According to rev-vdW-DF2, the band of the antisymmetric In-C stretch of CH3 bonded to In (one mode per cell) at the reacting site after the step Hf-O-H* + InMe3 → Hf-O-InMe2* + CH4 (earlier: HfCl4 binds at O-H and loses Cl as HCl, then H2O replaces the grafted group's Cl with OH, releasing HCl (three times)) on α-cristobalite SiO2(101) surface with 4.9 single silanol groups per nm² (1.6 nm² per periodic cell) (remark: such values missed their lab check in r2SCAN+rVV10; the product may have lower forms) has a harmonic frequency of 519 1/cm.
At the r2SCAN+rVV10 level, the band of the twist of CH2 bonded to C and N (mixed with the rock of CH3 bonded to C; one mode per cell) at the reacting site after the step N-Hf(NH2)(NEtMe)2* + NH3 → N-Hf(NH2)2(NEtMe)* + HNEtMe (earlier: Hf(NEtMe)4 binds at N-H and loses NEtMe as HNEtMe, then NH3 replaces the grafted group's NEtMe with NH2, releasing HNEtMe) on (0001) surface of β-Si3N4 bearing 6.0 NH2 and 6.0 NH per square nanometer (1.5 nm² per periodic cell) (remark: such values missed their lab check in r2SCAN+rVV10; the product may have lower forms) shows a harmonic frequency of 1292 1/cm.
According to r2SCAN+rVV10, the band of the Si-H stretch of SiH bonded to three Si (4 modes per cell) at the reacting site before the step Si-H* + Mo(NtBu)2(NMe2)2 → Si-Mo(NtBu)2(NMe2)* + HNMe2 on 2×1-reconstructed (100) face of silicon with one hydrogen atom chemisorbed on every dimer atom (1.2 nm² per periodic cell) has an intensity-weighted harmonic frequency ΣI_iω_i/ΣI_i of 2157 1/cm, a band position with Morse anharmonic correction of 2076 1/cm and a harmonic wavenumber with deuterium substituted for hydrogen of 1552 1/cm.
At the rev-vdW-DF2 level, the band of the skeletal bend at C bonded to three C and Ru (mixed with the rock of CH3 bonded to C; the highest in wavenumber of 3 such; one mode per cell) at the reacting site after the step Ru(dmbd)(CO)3 → Ru(dmbd)(CO)2* + CO* (dmbd = 2,3-dimethylbutadiene) on bare Mo(110) (1.1 nm² cell) (remark: such values missed their lab check in r2SCAN+rVV10; the product may have lower forms) shows a harmonic frequency of 582 1/cm.
According to DFT (PBEsol), the band of the C-H stretch of CH bonded to two C and Hf (10 modes per cell) at the reacting site after the step O-H* + HfCp2Cl2 → O-Hf(C5H5)2Cl* + HCl on (-111) facet of monoclinic HfO2 hydroxylated to 2.3 terminal and 2.3 bridging OH sites per nm² (1.3 nm² per periodic cell) (remark: such values missed their lab check in r2SCAN+rVV10; the product may have lower forms) has an intensity-weighted harmonic frequency ΣI_iω_i/ΣI_i of 3121 1/cm.
According to r2SCAN+rVV10, the band of the scissor of NH2 bonded to two Ru (2 modes per cell) at the reacting site after the step N2H4 → NH2* + NH2* (N2H4 dissociates at its N-N bond) on clean Ru(0001) (1.0 nm² per periodic cell) (remark: such values missed their lab check in r2SCAN+rVV10; the product may have lower forms) has an intensity-weighted harmonic frequency ΣI_iω_i/ΣI_i of 1545 1/cm and a harmonic wavenumber with deuterium substituted for hydrogen of 1138 1/cm.
At the r2SCAN+rVV10 level, the band of the bend of OH bonded to In and Zn (the lower in wavenumber of 2 such; one mode per cell) at the reacting site before the step O-H* + AlMe3 → O-AlMe2* + CH4 on amorphous InGaZnO4 surface with 6.9 OH groups per nm² (1.2 nm² per periodic cell) (remark: such values missed their lab check in r2SCAN+rVV10; one small patch, and a learned potential made the glass; less sure, as it couples to atoms that were held) shows a harmonic frequency of 589 1/cm and a harmonic wavenumber with deuterium substituted for hydrogen of 454 1/cm.